| crystal | space group | theory | result |
|---|---|---|---|
| BiAsSe₃ | R3m | r2SCAN+rVV10 | band gap pressure coefficient -126 meV/GPa; calculated band gap volume deformation potential 4.06 eV; calculated volume deformation potential of the minimum direct band gap 4.06 eV; bulk modulus of elasticity 32.1 GPa |
| CoAl₄B₂O₁₀ | P2₁/c | r2SCAN+U | band gap pressure coefficient -7.1 meV/GPa; calculated band gap volume deformation potential 1.64 eV; calculated volume deformation potential of the minimum direct band gap 0.99 eV; volume scaling exponent of the magnetic moment 0.00; bulk modulus of elasticity 232 GPa |